Computed values

| compound | symmetry | case | functional | remark | result |
|---|---|---|---|---|---|
| OsAl | Pm-3m | interstitial Br, under 1 bar of Br2, if no compound forms | PBEsol on rescaled r2SCAN geometries | not checked against measurements; the small cell strains the interstitial, raising its energy | common logarithm of the equilibrium Br-to-host atom ratio in solid solution at 100 °C -110.5; common logarithm of the equilibrium Br-to-host atom ratio in solid solution at 400 °C -63.5; common logarithm of the equilibrium Br-to-host atom ratio in solid solution at 800 °C -41.7 |
| wurtzite GaN | P63mc | Cd on Ga's site next to interstitial Li, charge +1, spin 1/2, about Cs symmetry, nucleus: Ga with 4 N at 1.94 to 1.95 Å, 1.95 Å from the atom with the most spin | DFT-HSE06 | the isotropic part lacks core polarization | ⁶⁹Ga principal hyperfine coupling constant (smallest in magnitude) -79.9 MHz; gallium-69 hyperfine parameter along the principal axis of second-strongest coupling -83.8 MHz; gallium-69 hyperfine parameter along the principal axis of strongest coupling -85.9 MHz |
| amorphous GaZnO_x (Ga/Zn = 1/5) | - | Zn atom (bonded to 4 O; 3.74 Å from the defect) at an O vacancy (charge +2; the missing O was bonded to 1 Ga and 3 Zn; nearest metals Zn at 1.8 Å, Zn at 2.1 Å, Zn at 2.3 Å, Ga at 2.5 Å and Zn at 3.2 Å) | DFT-r2SCAN | such values missed their lab check; a learned potential made the glass | nuclear quadrupole coupling constant C_Q of ⁶⁷Zn 15.9 MHz; EFG tensor asymmetry 0.63 |
| low-cristobalite SiO2(101) (single-silanol coverage: 4.9 nm⁻²) | - | gain peak (mostly the O-H stretch of OH bonded to Hf) in the infrared difference spectrum (after less before, reacting groups only, field normal to the surface, 20 cm-1 line width) of the step Hf-O-H* + SiMe3(NMe2) → Hf-O-SiMe3* + HNMe2 (earlier: HfCl4 binds at O-H and loses Cl as HCl, then H2O replaces the grafted group's Cl with OH, releasing HCl (three times)), 1.6 nm² surface cell | r2SCAN+rVV10 | not checked against measurements; the product may have lower forms | IR intensity increase ΔI per cell, as one line of the same peak height 2.0 km/mol |
| β-ZrF4(100) with one added ZrF4 unit | - | ligand transfer F* + SiCl4 → Cl* + SiFCl3, which hands Cl to the added Zr atom (originally bonded to 6 F; already with 2 Cl in place of as many F), 1.54 nm² supercell | r2SCAN+rVV10 | the product has a lower form | zero-point contribution to the reaction energy with reactants and products both at infinite separation 0.00 eV |
| charge-compensated Sc-doped HfO2, space group Pbcn (No. 60), 6.25% cation-site doping, 1.56% of O sites vacant | - | epitaxially strained to the (001) plane of the polar phase at -1% biaxial strain, in its own lowest-energy orientation, single Hf30Sc2O63 SQS | r2SCAN+rVV10 | not checked against measurements | calculated electronic band gap (counting any defect levels) 4.23 eV |
| carbon (C) | Fd-3m | S–vacancy complex (S_C–V_C), total spin moment of 0 μB in the 0 charge state and 1 μB in the -1 charge state | HISS | this method missed its lab check | (0/-) charge transition level above the VBM 4.16 eV; (0/-) charge transition level below the CBM 1.86 eV |
| gaseous CH3C(CH2)CH3 | - | 10 Pa in N2 carrier gas at 100 Pa | unimolecular rate theory on PBE0-D3(BJ) | the same calculation in ωB97M-V missed its lab check on main-group rates; faster routes may be missing | upper-limit log10 k_tot (k_tot in s⁻¹), single-step unimolecular dissociation, all channels, 100 °C -32.6; upper-limit log10 k_tot (k_tot in s⁻¹), single-step unimolecular dissociation, all channels, 200 °C -22.1; upper-limit log10 k_tot (k_tot in s⁻¹), single-step unimolecular dissociation, all channels, 300 °C -15.3; upper-limit log10 k_tot (k_tot in s⁻¹), single-step unimolecular dissociation, all channels, 400 °C -10.4 |
| the aqueous cleavage of the Si-H bond of Si(SiH3)3-H (a cluster model of silicon) by HF | - | 6 further explicit waters, etchant at 1 mol/L, associative path | ωB97M-V/C-PCM//B3LYP-D4 | this method missed its lab check; the change with temperature is unreliable | log10 of the reaction rate per bond in 1/s from the Eyring equation at 80 °C with 1 M etchant -4.5 |
| β-Si3N4(0001) functionalized with NH2 at 6.0/nm² and NH at 6.0/nm² | - | band of the rock of SiH3 bonded to N (mixed with the bend of NH bonded to two Si; one mode per cell) at the reacting site after the step N-H* + SiH3(NiPr2) → N-SiH3* + HNiPr2, 1.5 nm² surface cell | rev-vdW-DF2 | not checked against measurements; the product may have lower forms | IR intensity per cell from the dynamic dipole normal to the surface 0.5 km/mol |
| hydroxylated monoclinic HfO2(001), with 7.6 bridging OH per nm² | - | band of the bend of OH bonded to two Hf (the highest in wavenumber of 5 such; one mode per cell) at the reacting site after the step O-H* + (O)2HfCl2* → (O)3HfCl* + HCl (earlier: HfCl4 binds at O-H and loses Cl as HCl, then the grafted group loses Cl as HCl to another O-H; one surface proton had also moved), 1.1 nm² cell | r2SCAN+rVV10 | such values missed their lab check in r2SCAN+rVV10; the product may have lower forms | harmonic frequency ω 1157 cm^-1; harmonic frequency ω of the deuterated analog (D for H) 832 cm^-1 |
| MFM capacitor at 0 V (ferroelectric: Pca21 Hf0.5Zr0.5O2 (001), both electrodes: Si-terminated CoSi2 (001)) | - | 8 cation planes thick, ordered alloy, fluorite-type CoSi2 strained to fit the film, abrupt single-domain model, polarization counted from cubic fluorite, with 1/2 F added for each outermost cation at its top interface, polarized away from the top interface | HSE06 band edges on the r2SCAN+rVV10 line-up | this method missed its lab check; the electrode is strained by up to 5.1%; an electrode reconstructed | electron Schottky barrier height with polarization pointing away from the interface 1.98 eV; Φn (P pointing toward the interface) 1.99 eV; Φp (P pointing away from the interface) 3.77 eV; hole Schottky barrier height with polarization pointing toward the interface 3.75 eV |
| bcc W Σ5 (310)[001] symmetrical tilt grain boundary containing S | - | boundary loaded with 1.26 solute atoms per nm² | RPBE | the same calculation in r2SCAN missed its lab check | segregation energy at the most favorable segregation site, referenced to the lowest-energy bulk W site (negative means segregation is favorable) -2.58 eV |
| anatase-phase TiO2(001) slab, bare at the start, after O → 2 F replacement at 5.5 O sites per nm² | - | reaction O(surface) + 2 HF(g) → 2 F(surface) + H2O(g), 1.28 nm² supercell | RPA@PBEsol//r2SCAN+rVV10 | not checked against measurements; the starting surface has a lower form | average ΔE of reaction over the coverage range from zero to the present coverage -1.62 eV |
| TiO2-terminated tetragonal SrTiO3(001), initially clean, with 7.4 HF nm⁻² adsorbed | - | 1.21 nm² supercell | r2SCAN+rVV10 | a rebuilt layer, which a real surface needn't reach; from a provisional projection | average ICOHP of the intact O–Ti back bonds before surface modification (lifted surface O bonded to 2 added H) -4.26 eV; ⟨ICOHP⟩ of intact O–Ti back bonds after modification (lifted surface O carrying 2 added H) -2.76 eV |
| clean GaAs(110) slab | - | C atom (bonded to 3 H and C; one of 3 alike) of intact adsorbed GaEt3, surface coverage 0.74 nm⁻² | r2SCAN ΔSCF on r2SCAN+rVV10 geometries | not checked against measurements; at best metastable, as a reacted form is lower | C 1s chemical shift ΔEb against C with 3 H and one C as neighbours in triethylgallium vapour -1.20 eV; initial-state part of the C 1s shift (relative to C bonded to 3 H and C in gaseous GaEt3) 0.63 eV; core-hole screening (final-state) term of the C 1s binding energy shift w.r.t. C with 3 H and one C neighbors in gas-phase TEGa -1.83 eV |
| hafnium nitride (HfN) | Fm-3m | interstitial He (He_i) diffusion | PBEsol + harmonic transition-state theory on rescaled r2SCAN geometries and vibrations | not checked against measurements; most of the impurity would be trapped at vacancies, so a measured diffusivity would be lower | log10 diffusivity (m²/s, T = 100 °C) -21.1; log10 diffusivity (m²/s, T = 400 °C) -14.5; log10 diffusivity (m²/s, T = 800 °C) -11.4; activation energy for diffusion from the Arrhenius slope at 400 °C 1.11 eV; common logarithm of the diffusion frequency factor D₀ in m²/s at 400 °C -6.2 |
| amorphous Ta3N5 network | - | reaction Ta-N + HBr → Ta-Br + H-N of one molecule with one Ta-N bond, single representative site, r(Ta–N) = 2.04 Å, 5 N on the attacked Ta, 4 Ta on the leaving N, angles to the bond 97°/98°/140° | PBE0-D3(BJ) on r2SCAN+rVV10 geometries | a learned potential made the glass; the molecule splits at another bond first; the attacked bond doesn't fully break | calculated supercell band gap at Γ in the product state 2.64 eV |
| amorphous form of Ga2O3 | - | Ga atom (bonded to 6 O; 3.95 Å from the defect) at interstitial H (charge -1; as H on metal; nearest metals Ga at 1.5 Å, Ga at 2.4 Å, Ga at 3.1 Å, Ga at 3.2 Å and Ga at 3.3 Å) | DFT-r2SCAN | not checked against measurements; a learned potential made the glass; usually not the lowest form at this charge; without the cell's charged background, about 0.2 eV higher per unit of positive charge; with the core hole its sign may differ | Ga 1s BE shift (initial state only) vs. mean Ga BE of the defect-free film -0.42 eV; change in the atom's initial-state Ga 1s binding energy on introducing the defect -0.10 eV |
| O vacancy with 2 N in place of 2 O beside it near the interface of amorphous SiO2 on amorphous InGaZnO4 | - | at a depth of 6.4 Å in amorphous InGaZnO4 from interface 1 | HISS | one site in one model; a metastable level in HSE06; a nearby site is lower; a lower state of another sort isn't counted; the defect moves or rebonds away from this site; includes a wider rearrangement of the stack; the same calculation in HSE06 missed its lab check | +2/+1 CTL referenced to the VBM of amorphous InGaZnO4 2.33 eV; +1/0 CTL referenced to the VBM of amorphous InGaZnO4 2.06 eV |
| reaction Ni(Me-amd)2* → Ni(CH3NC(CH3)NCH2)(Me-amd)* + H* on Al/Ni-terminated NiAl(110) precovered with 5.5 C2H5 per nm² | - | 1.64 nm² cell, Me-amd: N,N'-dimethylacetamidinate | harmonic transition-state theory on r2SCAN+rVV10//rev-vdW-DF2 | the same calculation in rev-vdW-DF2 missed its lab check on clean surfaces' barriers; the layer rearranges into a lower form than its reference; the barrier may be far too high, as the path may not begin at the reactant's lowest pose; counts from the reactant's rearranged layer; the top may be too high, as its layer is in a higher form than the reactant's; the search may have missed a lower arrangement of the layer; getting through the layer probably has a higher barrier; may be too fast, as any rise to the separated fragments isn't counted | log10(kf/s⁻¹) at 200 °C -6.5; log10(kf/s⁻¹) at 300 °C -3.9; log10(kf/s⁻¹) at 400 °C -2.1 |
| luzonite Ga3AlAs4 | - | interstitial Cl atom, ordered alloy | r2SCAN with HSE06 band edges | a lower state may be missing | highest thermodynamically stable charge state 1 e; lowest thermodynamically stable charge state -1 e |
| near-interface B_Si in the HfO2/Si(001) system | - | 8.6 Å below the upper HfO2/Si(001) interface (interface 1), in the Si | TASK | one site in one model; shallow levels aren't counted | charge state stable for all Fermi levels in the Si band gap -1 e |
| iridium (Ir) | Fm-3m | decohesion between adjacent (210) planes, separated into stepped faces in a 4.71 Å by 7.19 Å, 77° simulation cell | PBEsol on rescaled r2SCAN geometries | not checked against measurements | work of cleavage into two relaxed surfaces with the energetically most favourable structure found at the r2SCAN level 6.94 J/m² |